Calculated properties

Formula, Case, Functional, Result
"bare Si0.5Ge0.5(100), with buckled dimers (p(2×2))", "recoil ejection of Ge from the surface, kick along the outward normal to the Ge atom, which has 3 Ge-Ge and 1 Ge-Si bonds to the surface and lies 1.50 Å below the highest atom, 1.22 nm² cell at 0 K, one trajectory after a recoil of 9.73 eV", r2SCAN molecular dynamics, increase in potential energy at t = 10.19 fs 0.80 eV; increase in potential energy at t = 21.73 fs 2.11 eV; increase in potential energy at t = 34.34 fs 2.68 eV; increase in potential energy at t = 45.49 fs 3.06 eV; increase in potential energy at t = 59.56 fs 3.76 eV; increase in potential energy at t = 74.88 fs 4.63 eV
pristine Ge(100) in the p(2×2) buckled-dimer reconstruction after an uptake of 6.3 HCl nm⁻², "recoil ejection of GeHCl2 from the surface, single trajectory, recoil energy 3.146 eV, whole GeHCl₂ group kicked along the outward surface normal, 1 Ge–Ge bond to the surface, group's Ge atom 1.80 Å below the topmost atom, 1.28 nm² cell, 0 K", r2SCAN molecular dynamics, increase in potential energy at t = 27.19 fs 0.46 eV; increase in potential energy at t = 55.79 fs 1.03 eV; increase in potential energy at t = 90.99 fs 1.62 eV; increase in potential energy at t = 139.39 fs 2.27 eV; increase in potential energy at t = 229.59 fs 2.72 eV